1. wurtzite AlN (P63mc), Zr on Al's site next to Zr on Al's site, charge +1, spin 1/2, about Cs symmetry, nucleus: Al with 4 N at 1.88 to 1.89 Å, 3.19 Å from the atom with the most spin, mean of 2 alike: PBEsol on HSE06 geometries ²⁷Al quadrupolar coupling constant 2.55 MHz, local spin population from Voronoi analysis 0.004 electrons